Simulation summary

r²SCAN+D3(BJ) predicts that P substituting for As (next to 4 In) in In4Ga3As3Sb4 (space group P1) (1 in 6) has a substitution energy of 0.06 eV.